Simulation summary

1. reaction Ru(dmbd)* → Ru* + dmbd* on Ru(10-15), dmbd: 2,3-dimethylbutadiene: r2SCAN+rVV10//rev-vdW-DF2 (remark: the same calculation in rev-vdW-DF2 missed its lab check) forward activation barrier from the adsorbed reactant 0.43 eV